Computed values

r²SCAN predicts that a Ga atom (bonded to 4 O; 3.79 Å from the defect) at an O vacancy (charge 0; the missing O was bonded to 1 Ga and 2 Zn; nearest metals Ga at 1.5 Å, Zn at 1.6 Å, Zn at 1.8 Å, Zn at 2.9 Å and Zn at 3.8 Å) in amorphous oxide of Ga and Zn in the atomic ratio 1:1 (remark: such values missed their lab check; a learned potential made the glass) has a NQCC C_Q for Ga-71 of 15.1 MHz and an asymmetry parameter η of the electric field gradient tensor of 0.56.
LAK on r2SCAN geometries gives a Ga atom (bonded to 4 O; 2.54 Å from the defect) at an O vacancy holding one H (charge -1; as H on metal; the missing O was bonded to 1 In and 2 Ga; nearest metals Ga at 1.4 Å, Ga at 1.6 Å, In at 2.4 Å, Ga at 2.8 Å and Ga at 3.4 Å) in amorphous oxide of In and Ga in the atomic ratio 1:5 (remark: such values missed their lab check; a learned potential made the glass; metals trap two of the electrons, and in HSE06 such forms are almost never as stable as charge +1) a NQCC C_Q for Ga-71 of 21.9 MHz.
HSE06 on r2SCAN geometries gives a Ga atom (bonded to 4 O; 3.66 Å from the defect) at an O vacancy (charge +2; the missing O was bonded to 2 Ga and 1 Zn; nearest metals Ga at 1.9 Å, Zn at 2.6 Å, Ga at 2.6 Å, Ga at 3.3 Å and Zn at 3.4 Å) in amorphous phase of In-Ga-Zn-O with 1:3:2 cation stoichiometry (remark: such values missed their lab check; a learned potential made the glass) a NQCC C_Q for Ga-71 of -24.0 MHz.
HSE06 on r2SCAN geometries gives a Ga atom (bonded to 4 O; 2.35 Å from the defect) at an O vacancy (charge 0; the missing O was bonded to 3 Ga; nearest metals Ga at 1.4 Å, Ga at 1.9 Å, Ga at 2.3 Å, In at 3.4 Å and Ga at 3.7 Å) in amorphous In-Ga oxide (In:Ga = 1:1) (remark: such values missed their lab check; a learned potential made the glass) a NQCC C_Q for Ga-71 of 19.2 MHz.